Computed values

cubic AlFeIrRu [No. 216] was studied in r²SCAN, where its plasma frequency equals 4.67 eV, its r.m.s. Fermi speed equals 5.19 ×10⁵ m/s, its ρ0λ product equals 12.8 ×10⁻¹⁶ Ω m² and its charge-current spin polarization Pj equals 78 %.
Within r2SCAN+U shifted to the HSE06 gap, monoclinic CrF5Sc [No. 14] is found to have a photon energy hν at the 1 per micron onset of direct absorption of 4.82 eV, a calculated optical absorption onset relative to Eg of 0.22 eV, a photon energy hν at the 10 per micron onset of direct absorption of 5.98 eV, a direct absorption coefficient at 589 nm of 0.00 per μm and an ideal solar cell efficiency η (thickness L = 0.5 μm, direct absorption) of 0.0 %.